Simulation summary

CuIMnO6 (space group P42nm) | r2SCAN | unsigned on-site spin magnetic moment (Cu, w/ SOC) 0.65 μB | unsigned on-site spin magnetic moment (Mn, w/ SOC) 3.19 μB
AuNp2I8 (space group P-1) | r²SCAN+rVV10 | unsigned on-site spin magnetic moment (Np, w/ SOC) 3.34 μB | net spin moment μS from a spin-orbit calculation 6.78 μB per formula unit